1. gas-phase reaction ZnH(iBu) → ZnH + iBu: a collision-limit estimate on CCSD(T)//PBE0-D3(BJ) (remark: not checked against measurements) log10 k_∞ (s⁻¹), upper bound, 200 °C -15.7, log10 k_∞ (s⁻¹), upper bound, 300 °C -9.7, log10 k_∞ (s⁻¹), upper bound, 400 °C -5.5
2. Ag (space group Fm-3m), substitutional Cl (ClAg): PBEsol + defect scattering theory residual resistivity increase per at.% of defects, dilute limit 7.99 μΩ cm per at.%
3. organosilicate glass (SiCOH) with CH3/Si = 1 (Si₂₂C₂₂O₃₃H₆₆ model), reaction Si-O + HCl → Si-Cl + H-O of one molecule with one Si-O bond, for one representative 1.63 Å Si–O bond, attacked Si coordinated by 3 O and 1 C, leaving O by 2 Si, Si–O–Si angle 133°: r2SCAN+rVV10 (remark: barely checked against measurements; the glass is a bond-switching model; probably about 0.2 eV too low, to judge by coupled cluster on molecules) E(TS) − E(free molecule) − E(empty glass) 1.21 eV, barrier height from the molecule's lowest-energy configuration adjacent to the bond 1.26 eV
4. dimerized Si₀.₅Ge₀.₅(100) with OH at the Si end and H at the Ge end of each dimer, on alternating sides of the row, etch step (*Ge)(*GeH)(*Si)Si(OH) + HF(g) → (*Ge)(*GeH)(*Si)SiF + H2O(g) (HF replacing OH), attack on the 1.66 Å bond of Si, initial distances to O, Si, Ge and Ge of 1.66, 2.36, 2.40 and 2.47 Å respectively, 1.22 nm² slab cell: HSE06-D3(BJ)//r2SCAN+rVV10 with a ωB97M-V cluster correction (remark: r2SCAN+rVV10 missed its lab check on barriers; one random arrangement of the alloy) activation energy E_a with respect to the adsorbed reactant state 1.17 eV, barrier height relative to the separated reactants 0.55 eV, reverse activation energy relative to the adsorbed products 1.25 eV
5. CHCHC* → CCHC* + H* on Ru(0001): optB88-vdW//rev-vdW-DF2 (remark: the same calculation in rev-vdW-DF2 missed its lab check) energy barrier for the surface reaction from the adsorbed initial state 0.73 eV
6. isolated neutral Tc–La diatomic system, lowest state found, E(AB) − E(A) − E(B): scalar-relativistic LDA (remark: not checked against measurements) interatomic potential at 1.4 Å 28.71 eV, interatomic potential at 1.5 Å 13.90 eV, interatomic potential at 1.6 Å 4.700 eV, interatomic potential at 1.8 Å -4.021 eV, interatomic potential at 2 Å -6.261 eV
7. Ba in place of Al at the 180° domain wall on (10-10) in wurtzite AlN, the zigzag inversion boundary IDB*, charge -1, one defect per 93 Å² of wall, wall moving held flat: HSE06 on r2SCAN+rVV10 geometries (remark: not checked against measurements; uncorrected for its images' field, which can attract the wall) energy barrier for the DW to step through the point defect, easy direction of motion 3.864 eV, barrier to the wall stepping through the defect in the less favourable direction 3.973 eV, overall activation energy for the domain wall to cross the defect, easier direction 4.109 eV, overall barrier to wall passage through the defect, higher-barrier direction 4.218 eV
8. hcp Ru(0001) / 1 atomic plane of bcc Ta(110) / hcp Ru(0001) junction, lowest layer named first, shared in-plane supercell holding 11:9:11 surface cells, peak strain 0.1%, angle between close-packed rows across the lower interface 5°, across the upper 5°: DFT (r2SCAN) (remark: an idealized interface) plane-to-plane distance from the lowest tantalum layer to the ruthenium layer directly beneath it 2.24 Å, d_min(Ru–Ta) between the lower Ru and the Ta 2.56 Å
9. 4H-SiC, B-O pair (B(C)–Oᵢ), 4H polytype, charge 0, spin 1/2, on the hexagonal site of C, about Cs symmetry, nucleus: Si with 3 C at 1.87 to 1.89 Å and 1 B at 1.89 Å, 1.89 Å from the atom with the most spin, mean of 2 alike: r2SCAN on HSE06 geometries (remark: this charge is never the stable one; the isotropic part lacks core polarization) ²⁹Si isotropic hyperfine coupling constant 22.4 MHz, ²⁹Si dipolar hyperfine coupling T (A∥ = a_iso + 2T) 1.17 MHz
10. MoSi₂ (space group I4/mmm), solute Al atoms, chemical-potential range limited by precipitation of the pure elements or by vacancies forming spontaneously, without other compounds as competing phases: RPBE on r2SCAN geometries (remark: the same calculation in r2SCAN missed its lab check; may not be converged with the cell's size; this route is in doubt) Q (V_Si mechanism, equilibrium, Mo-rich, from the most stable site) 2.13 eV, equilibrium activation energy for diffusion by the Si vacancy mechanism, relative to its most stable site (Si-rich limit) 2.82 eV
11. Sn in place of one Si atom 2.5 Å below the Ni/Si-terminated NiSi(111) surface, axes b < a < c: r2SCAN+rVV10 on rescaled rev-vdW-DF2 geometries (remark: the same calculation in rev-vdW-DF2 missed its lab check on pure metals) E_f(Sn_Si) with μ_Sn from solid α-Sn and μ_Si from solid Si 1.27 eV, energy of the impurity at this site relative to the same kind of site 4.9 Å deep (negative means more stable here) -0.03 eV
12. gallium zinc oxide (amorphous, 2 Ga per 1 Zn), O atom (bonded to 2 Ga and 1 Zn; 3.76 Å from the defect) at interstitial H (charge -1; as a hydroxyl; nearest metals Ga at 2.4 Å, Zn at 2.4 Å, Ga at 2.7 Å, Ga at 2.9 Å and Ga at 2.9 Å): HSE06 on r2SCAN geometries (remark: such values missed their lab check; a learned potential made the glass; metals trap two of the electrons, and in HSE06 such forms are almost never as stable as charge +1; includes a lasting rearrangement of the glass) nuclear quadrupole coupling constant C_Q of ¹⁷O 5.52 MHz
13. ceria (CeO₂) (space group Fm-3m), F in an interstitial position (Fᵢ): DFT (r2SCAN) (remark: the guest may have taken a host atom's site) Bader charge of the F atom in charge state +3 -0.78 e, Bader charge of the F atom in charge state +1 -0.77 e
14. SiH₂SiH₂ adspecies on the Si termination of Mo₃Si(110): rev-vdW-DF2 net charge of the adsorbed species by Bader analysis -0.41 e, adsorbate-induced work function change, one adsorbate per 1.35 nm² -0.23 eV, highest harmonic vibrational frequency of the adsorbate 2137 cm⁻¹
15. wurtzite AlN with B on 8.33% of the cation sites, (0001) film at -3% biaxial strain, one quasi-random Al44B4N48 cell: r2SCAN+rVV10 (remark: this method missed its lab check) kt2 (electromechanical coupling) 1.2 %
16. gas-phase dissociation HNEtMe → C2H5 + NHMe, parent molecule: ethylmethylamine: PBE0-D3(BJ)//ωB97X-D3(BJ) (remark: not checked against measurements) D_0 3.31 eV
17. one Hf atom on free-standing monolayer 1H-MoS2 with two S vacancies, one in each face and as close as they can be: rev-vdW-DF2 on r2SCAN+rVV10 geometries (remark: the same calculation in r2SCAN+rVV10 missed its lab check) binding energy at the most stable site, relative to the free atom (positive = bound) 6.17 eV, saddle-point energy for permeation relative to the free atom -2.24 eV, energy at the global minimum site vs. adatom on the pristine sheet -3.56 eV, relative energy of the pass-through transition state (zero: adatom on pristine sheet) 0.38 eV
18. electron-induced ion-pair dissociation of gaseous FeF₂(CO)₂ into CO⁺ and FeF₂(CO)⁻: PBE0-D3(BJ)//ωB97X-D3(BJ) (remark: not checked against measurements) thermodynamic threshold (T = 0 K) 12.75 eV
19. amorphous InGaZnO4 (cooled at 3 K/ps), Zn atom (bonded to 4 O at 1.93 to 2.11 Å), defect-free, quenched sample 1: LAK on r2SCAN geometries (remark: such values missed their lab check; a learned potential made the glass) ⁶⁷Zn quadrupole coupling C_Q (eQV_zz/h) 31.6 MHz
20. aqueous-phase scission of the gallium–arsenic bond in Ga(OH)₂(H₂O)-AsH₂ (a molecular model for GaAs) by H₂SO₄, +3 explicit H2O, 1 M etchant in already associated form, alternative to the lowest route found, entering ligand binds the metal first: ωB97M-V/C-PCM//B3LYP-D4 (remark: this method missed its lab check; the vibrations don't confirm a saddle; the metal has fewer neighbors than in many solids, so may react far more easily than its film; the metal may hold too few waters; ωB97M-V's barriers on metals are below measured ones) Gibbs free energy barrier at 25 °C (largest rise from the reactants or any preceding minimum) 81.9 kJ/mol
21. aqueous cleavage of the Si-Si bond of SiH2(OH)-SiH2PH2 (a cluster model of phosphorus-doped silicon) by OH⁻, associative pathway, 3 additional explicit waters, etchant concentration 1 mol/L: DLPNO-CCSD(T)/CBS//B3LYP-D4 plus ωB97M-V/SMD solvation (remark: this method missed its lab check; the change with temperature is unreliable) log10 of the Eyring rate constant per bond (s⁻¹) at 80 °C and 1 M etchant 3.6
22. hydrogenated amorphous silicon carbonitride (a-SiCN:H, 39 at.% H, Si₃₆N₂₂C₂₈H₅₄ cell), reaction Si-CH3 + HF → Si-F + CH4 of one molecule with one Si-CH3 bond, for one 1.85 Å Si–C bond selected for low product energy, attacked Si coordinated by 2 N and 2 C, leaving C by 3 H and 1 Si, at 108°, 110° and 114° to the breaking bond: r2SCAN+rVV10 (remark: not checked against measurements; the glass is a bond-switching model) energy of the molecular precursor state relative to the gas-phase molecule plus the empty glass -0.13 eV
23. amorphous In-Ga-Zn-O (In:Ga:Zn = 3:1:2), O atom (bonded to 2 In and 1 Zn; to 3 In and 1 Zn without the defect; 3.35 Å from the defect) at interstitial H (charge -1; as a hydroxyl; nearest metals Zn at 2.3 Å, Zn at 2.5 Å, In at 2.6 Å, In at 2.6 Å and In at 2.9 Å): LAK on r2SCAN geometries (remark: such values missed their lab check; a learned potential made the glass; it may ionize in a larger cell; metals trap two of the electrons, and in HSE06 such forms are almost never as stable as charge +1) nuclear quadrupole coupling constant C_Q of ¹⁷O 3.77 MHz
24. Si–H bond-breaking reaction of the model silicon cluster Si(SiH₃)₃-H with NH₂O⁻ in water, associative pathway, 3 additional explicit waters, etchant concentration 1 mol/L: LC-ωPBE-D3(BJ)/SMD//B3LYP-D4 (remark: this method missed its lab check) Gibbs free energy barrier at 25 °C (largest rise from the reactants or any preceding minimum) 81.4 kJ/mol, log10 of the Eyring rate constant per bond (s⁻¹) at 25 °C and 1 M etchant -1.5
25. oxygen vacancy (V_O) in amorphous indium gallium zinc oxide with In:Ga:Zn = 4:2:3, mean over samples: HSE06 + transition-state theory with r2SCAN prefactors (remark: a learned potential made the glass; not checked against measurements) log₁₀ D_q (cm² s⁻¹), q = +2, at 100 °C -19.9, log₁₀ D_q (cm² s⁻¹), q = +2, at 200 °C -15.9, log₁₀ D_q (cm² s⁻¹), q = +2, at 300 °C -13.3, log₁₀ D_q (cm² s⁻¹), q = +2, at 400 °C -11.4
26. clean Cu(111), bis(diethylamino)silane adsorbed, slab cell with a surface area of 1.48 nm²: RPBE//r2SCAN+rVV10 (remark: not checked against measurements) adsorption energy for molecular (undissociated) adsorption, negative if favourable 0.87 eV
27. gas-phase reaction Ru(EtCp)2 + Si(NH2)4 → Ru(NHSi(NH2)3)(EtCp) + EtCpH, second reactant: a molecular model of an amino group; surface modeled: silicon nitride; EtCpH: 1-ethylcyclopentadiene: ωB97M-V//ωB97X-D3(BJ) (remark: another of the model's groups binds in the highest saddle, which may lie too low) quantum tunnelling correction factor at 100 °C from the Eckart model for the highest transition state 1, quantum tunnelling correction factor at 200 °C from the Eckart model for the highest transition state 1, quantum tunnelling correction factor at 300 °C from the Eckart model for the highest transition state 1, quantum tunnelling correction factor at 400 °C from the Eckart model for the highest transition state 1
28. gas-phase electron-impact dissociative ionization e + GeCl₃(NCO) → GeCl₂(NCO)⁺ + Cl + 2e: ωB97M-V//ωB97X-D3(BJ) (remark: not checked against measurements) thermodynamic threshold (T = 0 K) 12.18 eV
29. Ru in place of one Si atom 3.1 Å below the Si-terminated C54-TiSi2(111) surface, axes a < b < c: RPBE on rescaled rev-vdW-DF2 geometries (remark: the same calculation in rev-vdW-DF2 missed its lab check on pure metals; the clean surface is partly reconstructed) E_f(Ru_Si) with respect to solid Ru and Si 0.56 eV, energy of the impurity at this site relative to the same kind of site 4.4 Å deep (negative means more stable here) -0.38 eV
30. the gas-phase dissociative electron attachment e⁻ + HfCl(OH)3 → HfCl(OH)2⁻ + OH: PBE0-D3(BJ)//ωB97X-D3(BJ) (remark: not checked against measurements) thermodynamic threshold (T = 0 K) 4.83 eV
31. isolated neutral Cr–As diatomic system, lowest state found, E(AB) − E(A) − E(B): scalar-relativistic CCSD(T) (remark: not checked against measurements) interatomic potential at 0.4 Å 2610.2 eV, interatomic potential at 0.45 Å 1807.1 eV, interatomic potential at 0.5 Å 1287.5 eV, interatomic potential at 0.6 Å 711.8 eV, interatomic potential at 0.7 Å 429.1 eV, interatomic potential at 0.8 Å 268.3 eV
32. the reaction NH3* → NH2* + H* on Al/Sc-terminated Al3Sc(111): harmonic transition-state theory on rev-vdW-DF2 (remark: this method missed its lab check on barriers) log10 of the forward rate constant in s⁻¹ at 200 °C 0.7, log10 of the forward rate constant in s⁻¹ at 300 °C 2.6, log10 of the forward rate constant in s⁻¹ at 400 °C 4.0, log10 of the reverse reaction rate per site in s⁻¹ at unit coverages and 300 °C -1.2, log10 of the reaction probability per gas-surface collision at 300 °C -4.1